DFT results

Task: estimate the GGA-PBEsol result for a (001) SrO/BaO superlattice in the rock-salt structure (alternating 2 and 2 cation planes, zero stress) (remark: not checked against measurements).
Answer: energy relative to 0.5 rock-salt SrO + 0.5 rock-salt BaO 50.7 meV per formula unit